Task: estimate the rev-vdW-DF2 result for the band of the torsion of OH bonded to Hf (one mode per cell) at the reacting site after the step Hf-O-H* + Hf(NMe2)4 → Hf-O-Hf(NMe2)3* + HNMe2 (earlier: HfCl4 binds at O-H and loses Cl as HCl, then H2O replaces the grafted group's Cl with OH, releasing HCl (three times)) on (101) surface of α-cristobalite SiO2 with 4.9 Q³ silanols/nm² (cell area 1.6 nm²) (remark: not checked against measurements; the product may have lower forms; less sure, as it couples to atoms that were held).
Answer: infrared intensity (per cell, field normal to the surface) 8.8 km/mol